First-principles data

## C [Fd-3m], N on C's site next to N on C's site, charge +1, spin 1/2, about D3d symmetry, nucleus: C with 4 C at 1.54 Å, 4.85 Å from the atom with the most spin, mean of 6 alike
hybrid DFT (HSE06) results
principal ¹³C hyperfine value (smallest in size): 1.31 MHz
principal ¹³C hyperfine value (middle in size): 1.36 MHz
principal ¹³C hyperfine value (largest in size): 1.90 MHz
core-polarization part of the isotropic ¹³C hyperfine coupling: -0.09 MHz

## 4H-silicon carbide, C-on-Si antisite next to a Sc atom occupying a Si lattice site, 4H polytype, charge 0, spin 1/2, on the hexagonal site of Si and the quasi-cubic site of Si, about Cs symmetry, nucleus: C with 1 C at 1.41 Å, 2 Si at 1.91 Å and 1 Sc at 2.23 Å, 3.31 Å from the atom with the most spin
hybrid DFT (HSE06) results
principal ¹³C hyperfine value (smallest in size): 1.68 MHz
principal ¹³C hyperfine value (middle in size): 1.90 MHz
principal ¹³C hyperfine value (largest in size): 20.4 MHz
core-polarization part of the isotropic ¹³C hyperfine coupling: -7.15 MHz